Crystal & Symmetry & Case & Functional & Specific surface energy [J m-2] \\
\hline
Cu3Sn & Pm-3m & (111) surface, 4.4 Å film & DFT (PBEsol) & 0.97 \\